Simulation summary

| Formula | Symmetry | observed | Functional | Calculated band gap [eV] |
|---|---|---|---|---|
| Na4MgGe2Se6 | No. 5 | band gap 2.53 eV | M05 | 3.82 |